gallium nitride in P6₃mc, ordered substitutional alloy with B occupying 1/8 of the Ga sites, wurtzite structure, neutral Ga7BN8 cell of symmetry P3m1, in tension along [0001], other stresses relaxed
functional: HSE06 on r²SCAN geometries
remark: on a coarse k-mesh that may miss the band edges
band gap (from the highest filled to the lowest empty level, so zero if the guest adds carriers, at r2SCAN's highest stress): 2.61 eV

cubic BN (F-43m) doped with C on 3.12% of the N sites (2.7×10²¹ cm⁻³), periodic array of neutral dopants, at the undoped r2SCAN lattice, site symmetry -43m, no spin-orbit coupling
functional: LAK on r²SCAN geometries
remark: the same calculation in HSE06 missed its lab check; another form is close in energy, and other methods may prefer it
theoretical change in the band gap (undoped host with as many holes in jellium): 0.054 eV
optical effective mass (undoped host with as many holes in jellium): 0.721 m_e
unscreened plasma energy (undoped host with as many holes in jellium): 2.25 eV

monoclinic (P21/c) Hf0.5Zr0.5O2 with Tm on 6.25% of the cation sites and compensating vacancies on 1.56% of the O sites, stress-free, one quasi-random Hf15Zr15Tm2O63 cell
functional: DFT-r2SCAN
remark: not checked against measurements
mean optical permittivity: 4.62

gas-phase dissociation SiMe3(hfac)⁻ → SiMe3 + hfac⁻, hfac: hexafluoroacetylacetonato
functional: ωB97M-V//ωB97X-D3(BJ)
remark: not checked against measurements
dissociation energy at 0 K: 2.29 eV

S vacancy decorated with 2 F atoms in the interfacial region of amorphous HfO₂ on monolayer WS₂, 1.5 Å into the monolayer WS2 from interface 1
functional: HSE06+D3(BJ)
remark: one site in one model; includes a wider rearrangement of the stack; not checked against measurements
passivation reaction energy (negative if exothermic) exchanging atoms with F2 molecules (Fermi level at mid-gap of monolayer WS2): -5.72 eV
passivation reaction energy (negative if exothermic) from 2 HF, releasing H2 (Fermi level at mid-gap of monolayer WS2): 0.09 eV

hexagonal Al1 C1 Ta2 in P6₃/mmc, In diffusing by the vacancy mechanism, on Al's site, paired with a vacancy of Al
functional: RPBE on r²SCAN geometries
remark: the same calculation in r2SCAN missed its lab check; diffusion in real samples may be far faster
activation energy of diffusion with equilibrium vacancies (against bulk Al): 3.23 eV

CoSi₂(111) with an Si-Co-Si surface trilayer, originally bare, with an adsorbed Br density of 16.4 atoms nm⁻², reaction HBr(g) → Br(surface) + 1/2 H2(g), 1.10 nm² cell
functional: rev-vdW-DF2//r²SCAN+rVV10
remark: not checked against measurements; a rebuilt layer, which a real surface needn't reach; r2SCAN+rVV10's magnetism here may be an artefact
mean reaction energy (from zero up to this coverage): -0.64 eV

V_Ga + H near the Al2O3/GaN(0001) interface, interface 1 (Al2O3 on Ga-polar GaN(0001)), 0.8 Å into the GaN
functional: DFT-r2SCAN
remark: one site in one model; the defect moves or rebonds away from this site; includes a wider rearrangement of the stack; not checked against measurements
binding energy (positive if bound) relative to interstitial H 5.1 Å into the GaN (Fermi level at the VBM of GaN): 1.61 eV

amorphous In-Ga-Zn oxide (In:Ga:Zn = 3:2:1), O atom (bonded to 1 In, 1 Ga and 2 Zn; 2.82 Å from the defect) at an O vacancy (charge +2; the missing O was bonded to 1 In, 1 Ga and 2 Zn; nearest metals Ga at 2.3 Å, Zn at 2.3 Å, Zn at 2.5 Å, In at 2.6 Å and Zn at 3.1 Å)
functional: DFT-r2SCAN
remark: such values missed their lab check; a learned potential made the glass
quadrupole coupling C_Q of ¹⁷O: -2.65 MHz
field-gradient asymmetry η: 0.58

a single N adatom on Au(100)
functional: transition-state theory on RPBE with r²SCAN+rVV10's prefactor
remark: the same calculation in r2SCAN+rVV10 missed its lab check on barriers
rate per path of hopping in the easiest direction (25 °C): 2.4e+08 s⁻¹
rate per path of hopping in the easiest direction (100 °C): 1.9e+09 s⁻¹
rate per path of hopping in the easiest direction (250 °C): 2.2e+10 s⁻¹
rate per path of hopping in the easiest direction (400 °C): 8.2e+10 s⁻¹

H-terminated Si(100)-(2×1) (one H per dimer atom), N atom (in C9H17N2Zr; bonded to 2 C and Zr; one of 2 alike) of the adsorbed product of the step Si-H* + ZrCp(NMe2)3 → Si-Zr(C5H5)(NMe2)2* + HNMe2, coverage 0.85 per nm²
functional: r²SCAN ΔSCF on r²SCAN+rVV10 geometries
remark: its lab check passed, but had no case like this; the product may have lower forms
core-level N 1s binding energy (from the vacuum level of the adsorbate-free surface, calibrated to one measured line): 402.74 eV

gas-phase ligand exchange PtH2(CH3)Cp + SiH4 → PtH3Cp + SiH3CH3
functional: PW6B95-D3(BJ)//ωB97X-D3(BJ)
remark: not checked against measurements; part of the path wasn't followed, so the barrier may be higher; a far lower saddle may exist
activation enthalpy at 298 K (from separated reactants, singlet path): 177.0 kJ/mol

Mg at the Σ5 [001] symmetric tilt grain boundary with (310) boundary plane in fcc Ir, substituting for Ir, 4.28 solute atoms per nm²
functional: r²SCAN + Landauer transport
remark: this method missed its lab check on pure metals' clean boundaries; the solute changed the boundary's structure; may not be converged
specific resistance added to the clean boundary's: -0.051 fΩ m²
specific resistance: 0.738 fΩ m²
mean electron reflection probability: 60.1 %
Landauer conductance per area: 0.8147 ×10¹⁵ S/m²

wurtzite aluminum nitride, Pt on the Al site, net spin 1 μB at charge +2 and 2 μB at charge +1
functional: HISS + one-dimensional multiphonon theory with HSE06 coupling
remark: from an extrapolated curve; other routes probably dominate; such values missed their lab check badly, and real capture can be far faster
direct multiphonon capture cross-section at 300 K (hole capture at charge +1): 1.1e-21 cm²

amorphous In-Zn oxide (In:Zn = 1:5), Zn atom (bonded to 5 O; to 4 O without the defect; 2.57 Å from the defect) at interstitial H (charge +1; as a hydroxyl; nearest metals Zn at 2.2 Å, Zn at 2.4 Å, Zn at 2.6 Å, Zn at 2.7 Å and In at 2.8 Å)
functional: DFT-r2SCAN
remark: such values missed their lab check; a learned potential made the glass
quadrupole coupling C_Q of ⁶⁷Zn: -15.9 MHz
field-gradient asymmetry η: 0.79

tetragonal SrTiO3 in I4/mcm, vacancy of Ti, net spin 1 μB at charge -1 and 0 μB at charge -2, in a metastable form at charge -1
functional: DFT-HSE06
remark: one charge is never the lowest (negative U); depends on the cell's size; may include a distortion of the host itself; from an extrapolated curve; such barriers missed their lab check, and real ones can be far lower
Marcus capture barrier (electron capture at charge -1): 0.27 eV
classical capture barrier from the configuration-coordinate curves (hole capture at charge -2): 0.16 eV
Marcus capture barrier (hole capture at charge -2): 0.19 eV

Zn-alloyed rock-salt CaO containing 1 Zn in place of Ca per 16 formula units, stress-free, space group Im-3m, pseudocubic axes a ≤ b ≤ c
functional: DFT-PBEsol
remark: the same calculation in r2SCAN+rVV10 missed its lab check; functionals give different space groups
soft-mode frequency along a: 27 cm-1
soft-mode frequency along b: 27 cm-1
soft-mode frequency along c: 27 cm-1
soft-mode share of the ionic permittivity along a: 0.85
soft-mode share of the ionic permittivity along b: 0.85
soft-mode share of the ionic permittivity along c: 0.85

amorphous In-Ga oxide (In:Ga = 1:5), O atom (bonded to 3 Ga; 2.88 Å from the defect) at interstitial H (charge -1; as H on metal; nearest metals Ga at 1.7 Å, In at 1.8 Å, Ga at 2.3 Å, In at 2.8 Å and Ga at 3.6 Å)
functional: LAK on r²SCAN geometries
remark: such values missed their lab check; a learned potential made the glass; usually not the lowest form at this charge
quadrupole coupling C_Q of ¹⁷O: 2.93 MHz

SiO₂ on (001) silicon under 1.5% in-plane biaxial compression, Si atom (bonded to 3 Si at 2.34 to 2.40 Å; 3.5 Å from the defect's centre; 7.6 Å into the Si from the interface) at a Si vacancy (charge -1; spin moment 1 μB; 7.7 Å into the Si from the interface) in a stack
functional: HSE06 ΔSCF
remark: atoms' shifts narrowly missed their lab check; one small model of the interface; the mean of any spin-split line; the frozen core made Si's shifts 12% too large in test molecules; not converged with the cell's size
core-level Si 2p binding-energy shift (relative to the mean line inside the Si without the defect): -0.73 eV

gaseous Mo(CH3CH(CH3)O)Br3
functional: ωB97M-V//ωB97X-D3(BJ)
ground-state spin multiplicity: 3

substitutional F on the O site in amorphous In-Ga-O (In:Ga = 2:1), at an O site originally bonded to Ga at 1.85 Å, In at 2.17 Å, In at 2.18 Å, Ga at 2.23 Å
functional: DD-PBE0
remark: a learned potential made the glass; not checked against measurements; one site in one model
Fermi level, counted upwards from the conduction band minimum, at which the ion takes two electrons and parts into a neutral O vacancy and a distant ion (charge +1): 0.47 eV

trigonal ditantalum nitride in P3̄m1, free-standing (0001) slab, 3.92 nm thick,, 24 atomic layers, both faces Ta-terminated and cut 1.26 Å above the next N layer, 300 K, current along [11-20]
functional: PBEsol + non-self-consistent spin-orbit coupling on rescaled r²SCAN geometries
remark: not checked against measurements
ballistic conductance per width (Fermi level shifted by -0.2 eV): 30.6 G₀/nm
ballistic conductance per width (Fermi level shifted by -0.1 eV): 25.7 G₀/nm
ballistic conductance per width (Fermi level shifted by +0.1 eV): 28.0 G₀/nm
ballistic conductance per width (Fermi level shifted by +0.2 eV): 28.2 G₀/nm

amorphous Ru₇₂B₂₈ with one added Re atom, relaxed from the largest voids, mean over sites
functional: PBEsol on r²SCAN geometries
remark: the same calculation in r2SCAN missed its lab check; a learned potential made the glass; single hops understate the barrier to diffusion
barrier of the easiest single hop: 1.89 eV

V_O with added N near the a-Al₂O₃/a-InGa₃Zn₂O₈ interface, 0.8 Å into the amorphous InGa3Zn2O8 from interface 2
functional: DFT-HSE06
remark: one site in one model; the passivant doesn't stay bonded at the defect; this method missed its lab check
isotropic N-14 hyperfine coupling of the atom with the most spin (charge state +4): 47.1 MHz

(101) surface of α-cristobalite SiO₂ with 4.9 Q³ silanols/nm², band of the Hf-O stretch of O bonded to Ga and Hf (mixed with the Ga-O stretch of O bonded to Ga and Hf; one mode per cell) at the reacting site after the step Ga-O-H* + HfCl4 → Ga-O-HfCl3* + HCl (earlier: GaMe3 binds at O-H and loses Me as CH4, then H2O replaces the grafted group's Me with OH, releasing CH4 (twice)), 1.6 nm² cell
functional: DFT-PBEsol
remark: not checked against measurements; another conformer than in r2SCAN+rVV10; the product may have lower forms; rough, from few k-points
infrared intensity (per cell, summed over both in-plane directions): 140 km/mol

interstitial H in amorphous In-W-Zn oxide (In:W:Zn = 3:1:2), mean over sites
functional: HSE06 + transition-state theory with r²SCAN prefactors
remark: a learned potential made the glass; not checked against measurements; in r2SCAN it would probably ionise first at some sites
log10 of the lowest-barrier hop's rate per second (charge -1, H moves among the metals, at 100 °C): 1.1
log10 of the lowest-barrier hop's rate per second (charge -1, H moves among the metals, at 250 °C): 4.5
log10 of the lowest-barrier hop's rate per second (charge -1, H moves among the metals, at 400 °C): 6.4

amorphous indium gallium zinc oxide with an atomic ratio of In:Ga:Zn = 2:1:2, O atom (neighbours Ga at 1.87 Å (which has 4 O), Zn at 2.04 Å (4 O), In at 2.14 Å (5 O), In at 2.38 Å (6 O)), defect-free, quenched sample 5, 1 eV broadening, energy scale calibrated to ZnO's measured peak
functional: r²SCAN with half a core hole
remark: not checked against measurements; a learned potential made the glass
peak cross-section of the O K-edge absorption (1st of 2 peaks): 1.31 Mb
peak cross-section of the O K-edge absorption (2nd of 2 peaks): 1.15 Mb

bare hexagonal La2O3(0001), F atom (in F4S; bonded to S, and to La of the surface; F-S 1.85 Å, F-surface La 2.73 Å) of reacted SF6 (split into F4S (on La) and 2 × F (on La)), coverage 0.83 per nm²
functional: r²SCAN ΔSCF on r²SCAN+rVV10 geometries
remark: not checked against measurements; other products may be lower
initial-state part of the F 1s shift (relative to F bonded to S in gaseous SF6): -2.56 eV

Ti replacing Cu at the Σ5 [001](310) symmetrical tilt boundary of fcc Cu, one Ti atom per 0.20 nm² of boundary, pulled along its normal at 0 K with the lateral lattice held, 40-site bicrystal 3.6 Å across at its narrowest with boundaries 12 Å apart, strain counted from the clean bicrystal's length, tension positive
functional: DFT-r2SCAN
normal stress (at 18% strain): 20.1 GPa
normal stress (at 19.5% strain): 20.3 GPa
normal stress (at 20.25% strain): 20.3 GPa

AuAl2 in Fm-3m, Bi migration by the vacancy mechanism, on Al's site, paired with a vacancy of Al
functional: optB86b-vdW on r²SCAN geometries
remark: not checked against measurements; an upper bound; activation energies built on it missed their lab check
migration barrier (in all three dimensions): 0.95 eV
top of the highest hop in which the guest moves (above the lowest guest-vacancy pair): 0.68 eV

one I atom filling a single Ni vacancy 3.3 Å beneath the Ni/Si-terminated (010) facet of NiSi, axes b < a < c
functional: rev-vdW-DF2
remark: this method missed its lab check on pure metals; metastable, as a structure with a displaced host atom lies over 1 eV lower
substitution energy (I taken from gaseous HI minus ½ H2, Ni returned to ferromagnetic solid Ni): 5.74 eV

cubic ordered Mg₀.₁₂₅Zn₀.₈₇₅Se in F4̄3m, P on the Zn site, an ordered alloy, on the 24g site with 4 Se neighbours at a mean 2.46 Å, with the pure elements as reservoirs
functional: DFT-HSE06
remark: not checked against measurements
formation energy with Fermi level in mid gap: 3.73 eV
most stable charge with Fermi level in mid gap: 1 e
formation energy with Fermi level at valence band top (charge +3): 1.71 eV
formation energy with Fermi level at valence band top (charge +2): 2.04 eV
formation energy with Fermi level at valence band top (charge +1): 2.48 eV
formation energy with Fermi level at valence band top (charge 0): 4.16 eV